compound  system  method  remark  result
amorphous SiO₂ with 4.1 OH/nm²  reaction Mo(CO)6 → Mo(CO)5* + CO at a full inhibitor layer of CF3COOH (bound by CF3COOH + OH* → C2O2F3* + H2O; 3.4 per nm²), 1.45 nm² cell, gas at 10 Pa  transition-state theory on r²SCAN+rVV10  not checked against measurements; an unconfirmed saddle; one patch of a glass that a learned potential made; the slab has a lower form; with estimated vibrations  log10(ν / s⁻¹) of the reaction out of the adsorbed state at 250 °C 12.1; log10 of the rate constant from the adsorbed state in s⁻¹ at 250 °C -4.0
non-crystalline InGaZnO₄  Ga atom (bonded to 5 O; 3.75 Å from the defect) at interstitial H (charge -1; as H on metal; nearest metals Ga at 1.6 Å, In at 2.1 Å, In at 2.7 Å, Zn at 3.3 Å and In at 3.4 Å)  DFT (r2SCAN)  such values missed their lab check; a learned potential made the glass; usually not the lowest form at this charge  quadrupole interaction constant C_Q of the ⁷¹Ga nucleus 31.6 MHz; asymmetry ηQ of the quadrupole coupling tensor 0.34